Calculated properties

At the r2SCAN level, Sr_{La} in Al5AuPtLa (Imm2) (1 in 4) shows an average DOS within approximately ±0.4 eV of the Fermi level of 0.276 states/eV per atom.